First-principles data

We ran EAM (force field) on W3Au (space group Fm-3m) (remark: doubtful: the cell and its end members may not have kept one structure) and found that its energy of mixing from Au and W in the Im-3m structure is 472.2 meV/atom.